First-principles data

## BaPt4Cd (F-43m)
r2SCAN+SOC results
volume: 19.5 Å³ per atom